Simulation summary

Compound	Symmetry	System	Theory	Remark	Result
ordered Hf0.25Zr0.75O2	No. 1	at 600 K	DFT-r2SCAN	-	phonon frequency at which cumulative κ_lat reaches 50% of the total 74 1/cm; phonon frequency at which cumulative κ_lat reaches 90% of the total 368 1/cm
ordered CuIn0.5Al0.5SeS	No. 1	-	DFT-r2SCAN	signs depend on the cell's orientation	linear EO (Pockels) coefficient r42 1.09 pm/V; linear EO (Pockels) coefficient r53 -1.07 pm/V; linear EO (Pockels) coefficient r23 1.05 pm/V; linear EO (Pockels) coefficient r31 -0.82 pm/V; linear EO (Pockels) coefficient r43 0.55 pm/V; linear EO (Pockels) coefficient r22 0.54 pm/V